DFT results

According to r²SCAN, interstitial Na in Mg3MoO6 (space group R3) (remark: with one Mg atom pushed out of its site) has a binding energy of one added Na atom of -0.11 eV, a voltage for one added Na atom of -0.11 V and a volume that one added Na atom takes up of 14.7 Å³.